formula & space group & method & E_f [eV atom⁻¹] \\
\hline
NbAl5 & P6_322, hexagonal & LAK & -0.24 \\
Ag2Ga2SSe3 & P3m1, trigonal & PBE+D3(BJ) & -0.07 \\
ScBN2 & Pmm2, orthorhombic & rev-vdW-DF2 & -0.85 \\
Ni5SiAs3 & C2/c, monoclinic & PBE & -0.14 \\